Calculated properties

p(2×2)-O/Ir(111) (0.25 ML, fcc hollow), Ge atom (in ClGe; bonded to Cl, and to 3 Ir of the surface) of reacted GeCl4 (split into ClGe (on Ir) and 3 × Cl (on Ir)), adsorbed at an areal density of 0.98/nm² | RPBE ΔSCF on r²SCAN+rVV10 geometries (remark: its lab check passed, but had no case like this; a 3p hole stands in for the 3d one; other products may be lower) | Ge 3d5/2 XPS peak position on a Fermi-referenced binding-energy scale calibrated with one measured line: 29.65 eV
individual Ru adatom on Cu(100) at +1.5% (tensile) in-plane biaxial strain | transition-state theory on r²SCAN+rVV10 (remark: not checked against measurements) | Γ_hop per path in the easiest direction at 25 °C: 0.43 s⁻¹ | Γ_hop per path in the easiest direction at 100 °C: 170 s⁻¹ | Γ_hop per path in the easiest direction at 250 °C: 160000 s⁻¹ | Γ_hop per path in the easiest direction at 400 °C: 7e+06 s⁻¹
(0001) face of beta-Si3N4 bearing 6.0 NH2 and 6.0 NH species per square nanometre, C atom (bonded to H and 2 C; one of 3 alike) of intact adsorbed MgCp2, adsorbed at an areal density of 0.67/nm² | HSE06 ΔSCF on r²SCAN+rVV10 geometries (remark: not checked against measurements; partly dissociated, with a bond stretched by over 18%) | carbon 1s core-electron binding energy shift (ΔCEBE) relative to the C site bonded to H, 2 C and Mg in a free magnesocene molecule: -2.45 eV
amorphous mixed oxide of indium, gallium and zinc in the atomic proportions 5:1:6, O atom (bonded to 1 In and 3 Zn; 3.68 Å from the defect) at an O vacancy (charge +2; the missing O was bonded to 3 In; nearest metals In at 2.3 Å, In at 2.5 Å, In at 3.0 Å, In at 3.2 Å and In at 3.3 Å) | r²SCAN (remark: such values missed their lab check; a learned potential made the glass; includes a lasting rearrangement of the glass) | electric quadrupole coupling constant C_Q of the O-17 nucleus: -1.47 MHz | EFG tensor asymmetry: 0.46